Computed values

1. AgSiP [#160]: r2SCANh calculated smallest direct gap 1.798 eV
2. GdSnN [#129], at 0.5 GPa: WC magnetic moment 2.19 μB/atom
3. Cu<sub>5</sub>Si [#189], -1% uniaxial strain along [11-20]: HSE06 (remark: without LO-TO splitting) highest zone-center phonon 277 cm-1
4. IrCoCu₂Al₄ [Cmm2]: r2SCAN lattice constant a 5.019 Å, lattice constant b 7.961 Å, lattice constant c 5.108 Å, density 7.910 g/cm³, mean distance to the nearest neighbour 2.505 Å
5. La<sub>2</sub>ScCu [#99]: LDA formation energy -0.05 eV/atom
6. HfAuCuAl [#216]: r2SCAN density 11.85 g/cm³, mean distance to the nearest neighbour 2.768 Å, lattice constant a 6.392 Å, mean distance from the Au site to its 8 nearest neighbours 2.768 Å
7. La<sub>2</sub>Zn<sub>3</sub> [#164]: HSEsol+SOC density of states within about 0.2 eV of the Fermi level 0.663 states/eV per atom
8. Rb2SCl6 [Fm-3m]: PBEsol (remark: without LO-TO splitting) highest zone-center phonon 354 cm-1